Simulation summary

According to r2SCAN, a neutral Pd vacancy in PtPd2Cu9 (space group P4/mmm) (48-atom cell) has an average nearest-neighbor outward relaxation at the defect site of -0.056 Å and a largest atomic shift in the host crystal of 0.062 Å.